Simulation summary

* gaseous LuS, name: lutetium monosulfide: ωB97M-V//ωB97X-D3(BJ) Lu 6s share of the extra electron's orbital in the relaxed anion 65 %, S 3p share of the extra electron's orbital in the relaxed anion 17 %, share of the extra electron's orbital in the relaxed anion that lies outside the free atoms' occupied shells 13 %, root-mean-square radius of the extra electron's orbital in the relaxed anion 2.5 Å
* gaseous LuCl2, name: lutetium dichloride: ωB97M-V//ωB97X-D3(BJ) Lu 6s share of the extra electron's orbital in the relaxed anion 72 %, Lu 5d share of the extra electron's orbital in the relaxed anion 16 %, share of the extra electron's orbital in the relaxed anion that lies outside the free atoms' occupied shells 9 %, root-mean-square radius of the extra electron's orbital in the relaxed anion 2.3 Å